DFT results

isolated Si adatom on single-layer MoTe2
functional: HSE06+D3(BJ)//r2SCAN+rVV10
remark: not checked against measurements; functionals disagree on its spin
adsorption energy from the free atom (negative if bound): -1.599 eV

lone Fe ad-atom directly on TiC(100), with no layer in between
functional: RPBE
remark: the same calculation in r2SCAN+rVV10 missed its lab check on metal adatoms
adsorption energy from the free atom (negative if bound): -2.596 eV